First-principles data

Compound, Symmetry, System, Method, Result
TaWMo₂Se₈, P-6m2, -, PBE+D3(BJ), formation energy -0.7 eV/atom
ordered W₀.₅Mo₀.₅O₃, Pmm2, at 20 GPa, DFT (PBE), change in volume -10.25 %